amorphous Al48Zr35La17 oxide was studied in r2SCAN+rVV10 (remark: a learned potential made the glass), where its material density equals 4.715 g/cc, its elastic modulus equals 135 GPa, its average cation coordination number equals 5.68, its mean nearest-neighbour bond distance equals 2.086 Å and its formation energy per atom (E$_{form}$) equals -3.49 eV atom⁻¹. amorphous Al$_{0.7}$Sr$_{0.3}$O$_{1.35}$ was studied in r2SCAN (remark: a learned potential made the glass), where its static dielectric constant ε$_{0}$ equals 9.66. amorphous Ga$_{0.42}$Si$_{0.29}$Zn$_{0.29}$O$_{1.5}$ was studied in r2SCAN with HSE06's shift (remark: a learned potential made the glass), where its refractive index at 633 nm equals 1.756. amorphous silicon yttrium scandium oxynitride (Y/(Si+Y+Sc) = 0.17, Sc/(Si+Y+Sc) = 0.11, N/(N+O) = 0.3) was studied in HSE06 (remark: a learned potential made the glass), where its calculated bandgap with tail states equals 4.54 eV. amorphous 72.6HfO2·27.4Al2O3 was studied in r2SCAN+rVV10 (remark: a learned potential made the glass), where its material density equals 7.380 g/cc, its elastic modulus equals 155 GPa, its average cation coordination number equals 5.75, its mean nearest-neighbour bond distance equals 2.003 Å and its formation energy per atom (E$_{form}$) equals -3.53 eV atom⁻¹. amorphous As$_{0.5}$Te$_{0.07}$S$_{0.43}$ was studied in r2SCAN+D3 (remark: a learned potential made the glass), where its formation energy per atom (ΔE$_{f}$) equals -0.0154 eV atom⁻¹. Within r2SCAN+rVV10, amorphous aluminum silicon boron oxynitride (Si/(Al+Si+B) = 0.39, B/(Al+Si+B) = 0.08, N/(N+O) = 0.34) (remark: a learned potential made the glass) is found to have a material density of 2.871 g/cc, an elastic modulus of 162 GPa, an average cation coordination number of 4.12, a mean nearest-neighbour bond distance of 1.755 Å and a formation energy per atom (E$_{form}$) of -2.35 eV atom⁻¹. amorphous Al$_{0.65}$Zr$_{0.24}$Si$_{0.11}$O$_{1.68}$ was studied in r2SCAN (remark: a learned potential made the glass), where its static dielectric constant ε$_{0}$ equals 11.4. amorphous Si61Ta34Al5 oxynitride with 31% N was studied in HSE06 (remark: a learned potential made the glass), where its calculated bandgap with tail states equals 3.40 eV. amorphous In$_{0.85}$Mg$_{0.15}$O$_{1.43}$ was studied in r2SCAN+rVV10 (remark: a learned potential made the glass), where its material density equals 6.418 g/cc, its elastic modulus equals 110 GPa, its average cation coordination number equals 5.40, its mean nearest-neighbour bond distance equals 2.138 Å and its formation energy per atom (E$_{form}$) equals -1.91 eV atom⁻¹. Within r2SCAN, amorphous Sn73Ga20In7 oxide (remark: a learned potential made the glass) is found to have a static dielectric constant ε$_{0}$ of 14.2. Within r2SCAN, amorphous Ti$_{0.52}$Ta$_{0.48}$O$_{2.24}$ (remark: a learned potential made the glass) is found to have a static dielectric constant ε$_{0}$ of 22.3. Within r2SCAN, amorphous Al$_{0.62}$Si$_{0.32}$Zr$_{0.06}$O$_{1.69}$ (remark: a learned potential made the glass) is found to have a static dielectric constant ε$_{0}$ of 7.04. amorphous Si$_{0.5}$Bi$_{0.16}$Te$_{0.34}$O$_{1.92}$ was studied in r2SCAN+rVV10 (remark: a learned potential made the glass), where its material density equals 4.652 g/cc, its elastic modulus equals 54.8 GPa, its average cation coordination number equals 4.21, its mean nearest-neighbour bond distance equals 1.859 Å and its formation energy per atom (E$_{form}$) equals -2.08 eV atom⁻¹. amorphous Hf$_{0.56}$La$_{0.24}$Sr$_{0.2}$O$_{1.68}$ was studied in r2SCAN+rVV10 (remark: a learned potential made the glass), where its material density equals 7.422 g/cc, its elastic modulus equals 96.5 GPa, its average cation coordination number equals 6.39, its mean nearest-neighbour bond distance equals 2.294 Å and its formation energy per atom (E$_{form}$) equals -3.67 eV atom⁻¹. amorphous Si$_{0.69}$Al$_{0.16}$Ca$_{0.15}$O$_{1.77}$ was studied in r2SCAN with HSE06's shift (remark: a learned potential made the glass), where its calculated Tauc gap equals 6.86 eV and its refractive index at 633 nm equals 1.525. Within r2SCAN with HSE06's shift, amorphous Ge39Se38Te23 (remark: a learned potential made the glass; this method failed a lab check: Tauc gap, between like materials) is found to have a calculated Tauc gap of 0.866 eV. Within r2SCAN, amorphous Sn51Al31In18 oxide (remark: a learned potential made the glass) is found to have a static dielectric constant ε$_{0}$ of 14.2. amorphous Ti$_{0.43}$Zr$_{0.36}$Nb$_{0.21}$O$_{2.1}$ was studied in r2SCAN+rVV10 (remark: a learned potential made the glass), where its material density equals 4.626 g/cc, its elastic modulus equals 106 GPa, its average cation coordination number equals 5.95, its mean nearest-neighbour bond distance equals 2.022 Å and its formation energy per atom (E$_{form}$) equals -3.31 eV atom⁻¹. amorphous Zr$_{0.58}$Al$_{0.35}$Te$_{0.07}$O$_{1.82}$ was studied in r2SCAN+rVV10 (remark: a learned potential made the glass), where its material density equals 4.861 g/cc, its elastic modulus equals 126 GPa, its average cation coordination number equals 5.73, its mean nearest-neighbour bond distance equals 2.041 Å and its formation energy per atom (E$_{form}$) equals -3.31 eV atom⁻¹. amorphous As19Ge6S75 was studied in r2SCAN (remark: a learned potential made the glass), where its static dielectric constant ε$_{0}$ equals 6.53. Within r2SCAN, amorphous Co$_{0.78}$Si$_{0.09}$B$_{0.13}$ (remark: a learned potential made the glass) is found to have a material density of 8.118 g/cc, a mean coordination of 12.2, a mean nearest-neighbour bond distance of 2.439 Å and a formation energy per atom (E$_{form}$) of -0.00633 eV atom⁻¹. Within r2SCAN+rVV10, amorphous Si$_{0.54}$Zn$_{0.34}$Sr$_{0.12}$O$_{1.54}$ (remark: a learned potential made the glass) is found to have a material density of 3.400 g/cc, an elastic modulus of 63.7 GPa, an average cation coordination number of 4.34, a mean nearest-neighbour bond distance of 1.919 Å and a formation energy per atom (E$_{form}$) of -2.65 eV atom⁻¹. Within HSE06, amorphous Al$_{0.66}$Mg$_{0.23}$Si$_{0.11}$O$_{1.44}$ (remark: a learned potential made the glass) is found to have a calculated bandgap with tail states of 5.11 eV. Within r2SCAN with HSE06's shift, amorphous Si$_{0.71}$Ge$_{0.21}$Mg$_{0.08}$O$_{1.92}$ (remark: a learned potential made the glass) is found to have a calculated Tauc gap of 5.48 eV and a refractive index at 633 nm of 1.515. amorphous Ga15Sb13Te72 was studied in r2SCAN+rVV10 (remark: a learned potential made the glass), where its material density equals 5.652 g/cc, its elastic modulus equals 21.7 GPa, its mean coordination equals 2.78 and its formation energy per atom (E$_{form}$) equals -0.0808 eV atom⁻¹. amorphous Si$_{0.7}$Ge$_{0.25}$P$_{0.05}$O$_{2.02}$ was studied in r2SCAN+rVV10 (remark: a learned potential made the glass), where its material density equals 2.625 g/cc, its elastic modulus equals 62.1 GPa, its average cation coordination number equals 4.02, its mean nearest-neighbour bond distance equals 1.648 Å and its formation energy per atom (E$_{form}$) equals -2.62 eV atom⁻¹. Within r2SCAN with HSE06's shift, amorphous Si$_{0.37}$Ta$_{0.34}$Hf$_{0.29}$O$_{2.17}$ (remark: a learned potential made the glass) is found to have a calculated Tauc gap of 5.18 eV and a refractive index at 633 nm of 1.822. Within r2SCAN, amorphous Al$_{0.55}$Y$_{0.3}$Si$_{0.09}$Hf$_{0.06}$O$_{1.57}$ (remark: a learned potential made the glass) is found to have a static dielectric constant ε$_{0}$ of 12.3. amorphous Co70B18Fe12 was studied in r2SCAN (remark: a learned potential made the glass), where its material density equals 8.289 g/cc, its mean coordination equals 12.3, its mean nearest-neighbour bond distance equals 2.423 Å and its formation energy per atom (E$_{form}$) equals 0.0293 eV atom⁻¹. amorphous Ti77Nb23 oxide was studied in r2SCAN with HSE06's shift (remark: a learned potential made the glass), where its calculated Tauc gap equals 4.01 eV and its refractive index at 633 nm equals 2.370. Within r2SCAN with HSE06's shift, amorphous Ge32As25Te43 (remark: a learned potential made the glass; this method failed a lab check: Tauc gap, between like materials) is found to have a calculated Tauc gap of 0.500 eV.